Calculated properties

r2SCAN run on WFeP2 (P63/mmc) finished: ΔH_f = -0.41 eV/atom
r²SCAN+U run on FeInGaO4 (Imma) finished: ΔH_f = -1.87 eV/atom
r2SCAN run on potassium iron titanium selenide KFeTiSe3 (P21/m) finished: ω_p = 0.84 eV, √⟨v_F²⟩ = 1.56 ×10⁵ m/s, product of resistivity and mean free path = 119 ×10⁻¹⁶ Ω m², minimum plasma frequency = 0.25 eV, ħω_p (max) = 1.09 eV, ρ_0λ along the best axis = 74.3 ×10⁻¹⁶ Ω m²
r2SCAN run on NbMn4Ga (F-43m) finished: largest local spin moment inside an integration sphere = 2.41 μ_B, energy of the most stable non-altermagnetic spin configuration with respect to the most stable altermagnetic one = -69 meV per magnetic atom
r2SCAN run on La-Au-Al compound LaAuAl4 (Cmcm) finished: DOS at E_F with SOC = 0.26 per eV per atom
r2SCAN run on ScHfInAl (P4mm) finished: incompressibility = 92 GPa
r²SCAN+U run on usovite-type Ba2CaCoFe2F14 finished: magnitude of C_Q(Ca) = 3.04 MHz, highest zero-field quadrupole resonance frequency of the Ca nuclei = 0.588 MHz, electric field gradient V_zz at Co = 8.79 ×10²¹ V/m², Co-site field-gradient asymmetry parameter = 0.37, magnitude of C_Q(Co) = 89.3 MHz, highest zero-field quadrupole resonance frequency of the Co nuclei = 18.9 MHz
r²SCAN+rVV10 run on C17H12BrNO (P-1) finished: stiffness matrix element C24 = 0.1 GPa, stiffness matrix element C25 = 0.3 GPa, stiffness matrix element C26 = -0.2 GPa, stiffness matrix element C34 = -0.5 GPa, stiffness matrix element C35 = -6.3 GPa, stiffness matrix element C36 = 1.5 GPa